CaRh6As4 (P-6m2, #187) | r²SCAN | D_calc: 9.31 g/cc | cohesive energy per atom: 4.91 eV per atom | N(EF): 0.47 per eV per atom
Hg5Ga2Ge2Se11 (P1, #1) | r²SCAN | D_calc: 6.40 g/cc | energy above the convex hull of competing phases: 41 meV per atom | cohesive energy per atom: 2.53 eV per atom
LaMoN3 (C2/c, #15) | r²SCAN | D_calc: 5.63 g/cc | energy above the convex hull of competing phases: -10 meV per atom | cohesive energy per atom: 5.89 eV per atom
KPt3RhO8 (R-3m, #166) | r²SCAN | D_calc: 6.72 g/cc | energy above the convex hull of competing phases: -41 meV per atom | cohesive energy per atom: 4.42 eV per atom
rocksalt LaTe (Fm-3m, #225) | r²SCAN | D_calc: 6.46 g/cc | energy above the convex hull of competing phases: -105 meV per atom | cohesive energy per atom: 4.94 eV per atom | N(EF): 0.71 per eV per atom [measured: density = 6.68 g/cm³ (cubic, theoretical density)]
V2CoB2 (Immm, #71) | r²SCAN | D_calc: 6.59 g/cc | energy above the convex hull of competing phases: 95 meV per atom | cohesive energy per atom: 5.93 eV per atom | N(EF): 0.67 per eV per atom
RbNa2As (Fm-3m, #225) | r²SCAN | D_calc: 3.26 g/cc | energy above the convex hull of competing phases: 43 meV per atom | cohesive energy per atom: 1.91 eV per atom
LiNd3YbNiO8 (C2, #5) | r2SCAN+U | D_calc: 7.20 g/cc | energy above the convex hull of competing phases: 61 meV per atom